First-principles data

DFT (r2SCAN) predicts that a neutral P-site vacancy (V(P)) (site 3 of 8) in monoclinic gallium aluminum phosphide Ga5Al3P8 (No. 6) (supercell size: 32 atoms) has an average nearest-neighbor outward relaxation at the defect site of -0.113 angstrom and a displacement d_max of the most displaced host atom of 0.337 angstrom. hybrid DFT (HSE06) gives a neutral C vacancy in ZrTiCSe (P63mc) (32-atom cell) a near-Fermi-level density of states (DOS, window half-width ≈ 0.4 eV) of 0.348 states/eV per atom. DFT (r2SCAN) gives a neutral N antisite on the C site (N(C)) (site 2 of 2) in triclinic thallium carbodiimide (No. 2) (30 atoms per supercell, pure elements as reference) an energy of formation of 2.37 eV. DFT (r2SCAN) predicts that Zn substituting for Cu in CuHfP2 (P4/nmm) (1 in 8) has a cell parameter a of 3.581 angstrom, a cell length c of 9.297 angstrom, a ⟨dNN⟩ (dopant site, 8-fold coordination) of 2.497 angstrom and a change in average atomic volume of 0.659 %. PBEsol+DMFT predicts that Mo substituting for Cu in Cu2ZnSnS4 (I-42m) (1 in 8) has a largest paramagnetic-state d-shell local moment at long times of 0.249 μ_B and a largest instantaneous d-electron local moment of 1.574 μ_B. r2SCAN+D3(BJ)-ATM+SOC predicts that the (10-10) surface of TaMo5 (P-3m1) (15.5 Å film) has a work function Φ of 4.04 eV. DFT (LDA) predicts that a Nb-on-Si substitution (Nb(Si)) in monoclinic silicon ditelluride (No. 15) (substitution level 1/12) (remark: doubtful: the moment doesn't fit the electron count, so bands are partly filled on this k-mesh) has a total spin magnetic moment of the cell of 0.750 μ_B and a maximum spin magnetic moment on a single atom of 0.510 μ_B. hybrid DFT (HSE06) predicts that tetragonal PbCs2F2Cl2 (No. 139) has a calculated minimum vertical band gap of 4.447 eV and an orientationally averaged effective hole mass (harmonic average) of 0.696 mₑ. SOGGA gives a (11-20) slab of hexagonal RuCu intermetallic (No. 187) (t_film = 3.9 Å) a near-Fermi-level density of states (DOS, window half-width ≈ 0.2 eV) of 1.594 states/eV per atom. DFT (PBEsol) predicts that the (010) surface of KRuPb2O6 (P21/c) (12.5 Å film) has a magnetization M of 0.11 μB per atom. DFT (r2SCAN) gives a (0001) slab of rhombohedral MgAg4Al2 intermetallic (No. 166) (t_film = 13.9 Å) an average nearest-neighbor distance ⟨dNN⟩ of 2.634 angstrom, an extent of the slab's atomic coordinates along the surface normal of 12.19 angstrom and a shortest interatomic distance of 2.624 angstrom. hybrid DFT (HSE06) gives cubic MgZrRhIn intermetallic (No. 216) a me* of 0.61 mₑ. hybrid DFT (HSE06) gives tetragonal Ru2CaBSi2 (No. 123) a near-Fermi-level density of states (DOS, window half-width ≈ 0.4 eV) of 0.240 states/eV per atom. r2SCAN+SOC predicts that a neutral Li interstitial (Li(i)) in rhombohedral LaYBi2 intermetallic (No. 166) (28 atoms per supercell, pure elements as reference) (remark: doubtful: it includes the strain energy of another functional's geometry) has an energy of formation of 0.17 eV. rMS-RPBEl gives monoclinic W2Ga2Al7 intermetallic (No. 12) a calculated E_gap of 0.00 eV. hybrid DFT (HSE06) predicts that a sheet of Hf3Zr2Se10 has a calculated widest DOS gap near the Fermi level EF of 1.311 eV and a calculated energy separation between the highest filled and lowest empty states of 1.311 eV. DFT (r2SCAN) predicts that the (11-20) surface of KCrO2 (P63/mmc) (6.1 Å film) (remark: not the ground state) has an ionization potential of 1.93 eV. hybrid DFT (HSE06) gives a Si-on-N substitution (Si(N)) (site 2 of 4) in rhombohedral yttrium scandium gallium nitride Y6ScGaN8 (No. 166) (substitution level 1/24) (remark: doubtful: a hybrid seldom loses a moment, so this one has probably kept a false state from its start) a calculated widest DOS gap near the Fermi level EF of 0.448 eV, a calculated energy separation between the highest filled and lowest empty states of 0.000 eV, a total spin magnetic moment of the cell of 0.000 μ_B and a maximum spin magnetic moment on a single atom of 0.000 μ_B. hybrid DFT (HSE06) predicts that a (11-20) slab of rhombohedral cadmium sulfide (No. 160) (t_film = 8.2 Å) has an E_surf of 0.37 J/m². DFT (r2SCAN) predicts that a (110) slab of cubic double perovskite MoYBa2O6 (t_film = 8.8 Å) has a work function Φ of 2.87 eV. DFT (r2SCAN) gives tetragonal Sr2MgAu intermetallic (No. 123) a calculated E_gap of 0.00 eV. DFT (r2SCAN) gives the (111) surface of Ca6Sn2O (Fm-3m) (5.6 Å film) an E_surf of 0.86 J/m². DFT (LDA) gives a (010) slab of orthorhombic MnFe2Ni3 intermetallic (No. 38) (t_film = 3.4 Å) a calculated E_gap of 0.00 eV. DFT (PBEsol) gives a (001) slab of monoclinic iridium antimonide IrSb2 (No. 14) (t_film = 6.1 Å) a work function Φ of 4.23 eV.